Computed values

r2SCAN run on hafnium manganese phosphide (Hf3Mn4P4) (space group Immm) finished: hafnium 5d density of states at the Fermi energy per eV per hafnium atom = 0.67, manganese 3d density of states at the Fermi energy per eV per manganese atom = 0.79, phosphorus 3p density of states at the Fermi energy per eV per phosphorus atom = 0.11